DFT results

surface reaction HfNI_ads → HfI_ads + N_ads on HfN(100) terminated by both Hf and N atoms
functional: optB88-vdW//rev-vdW-DF2
remark: this method puts whole depositions too far uphill
reaction energy for separately adsorbed reactants and products: 2.82 eV

decomposition of surface-bound CH₃OH to surface-bound CH₃O and H on Ir(211) with 1.8 coadsorbed CH₂CHCH₂ per nm², periodic surface cell of 1.09 square nanometres
functional: rev-vdW-DF2
remark: not checked against measurements
reaction energy for separately adsorbed reactants and products: -0.77 eV